Calculated properties

compound; symmetry; system; theory; result
SrPdRhGe2; I-4m2; -; PET-OMat-S (machine-learned potential); lowest optical phonon at the zone centre (negative if imaginary) 106.9 cm⁻¹
La6SbAs3Se2; C2, #5; -; DFT-r2SCAN; lowest optical phonon at the zone centre (negative if imaginary) 82.06 cm⁻¹
MgZn3Se3Te; P3m1, #156; +1% equibiaxial strain in (11-20), other strain components zero; DFT-r2SCAN; lowest optical phonon at the zone centre (negative if imaginary) 40.64 cm⁻¹
Ti3Mn; Immm, #71; pressure: 6 GPa; DFT-r2SCAN; lowest optical phonon at the zone centre (negative if imaginary) 98.24 cm⁻¹
Sc6AlN7; Immm, #71; biaxially strained by +0.8% in the (001) plane; PET-OMAD-S (machine-learned potential); lowest optical phonon at the zone centre (negative if imaginary) -62.93 cm⁻¹
Co2FeGa; P4/mmm, #123; -; DFT-PBEsol; lowest optical phonon at the zone centre (negative if imaginary) 128.3 cm⁻¹
SrPdO3; C2/m; -1% biaxial strain in the (010) plane; DFT-r2SCAN; "lowest optical phonon at the zone centre (negative if imaginary) 79.28 cm⁻¹; mean electronic relative permittivity 5.460; long-wavelength refractive index (mean over directions) 2.337"
ordered CdS0.6Se0.4; I-4m2, #119; uniaxially strained by -1% along [001]; DFT-r2SCAN; lowest optical phonon at the zone centre (negative if imaginary) 36.36 cm⁻¹
CaAl2S4; I422, #97; -; SG4; "lowest optical phonon at the zone centre (negative if imaginary) 76.03 cm⁻¹; mean electronic relative permittivity 5.324; long-wavelength refractive index (mean over directions) 2.307; birefringence (extraordinary less ordinary index) 0.134"
Ba3SnS4O; R3m, #160; -; MACE-MPA-0 (machine-learned potential); lowest optical phonon at the zone centre (negative if imaginary) 45.46 cm⁻¹
Hf2TaSe4Te2; P3m1, #156; [1-100] axis strained by +1%, remaining dimensions unchanged; r²SCAN+D3(BJ); lowest optical phonon at the zone centre (negative if imaginary) 17.23 cm⁻¹
delta-AuSn; P6_3/mmc, #194; uniaxially strained by +0.5% along [11-20]; DFT-HSE06; lowest optical phonon at the zone centre (negative if imaginary) 49.61 cm⁻¹